DFT results

Q: What does RPBE give for diffusion of the Si vacancy along the Σ5 (210)[001] symmetric tilt grain boundary in fluorite NiSi2 (remark: not checked against measurements)?
A: The segregation energy from the same defect in bulk NiSi2 (negative if bound) is -0.12 eV.